We ran r2SCAN on chemisorbed oxygen on V(110) with -2% lattice strain and found that its O adsorption energy at 1/4 ML is -5.44 eV, its O adsorption energy from 1/4 to 1/2 ML is -4.71 eV, its O adsorption energy from 1/2 to 1 ML is -3.57 eV, its change in work function at 1/4 ML is -0.21 eV and its upright O vibration at 1/4 ML is 528 cm⁻¹.

When the silver (111) surface with adsorbed O from an O₂ exposure of 300 × 10⁻⁶ Torr·s at 600 K is calculated with kinetic Monte Carlo on the mean of r2SCAN and BEEF-vdW (remark: a saddle wasn't confirmed), the oxygen coverage is 0.00 ML.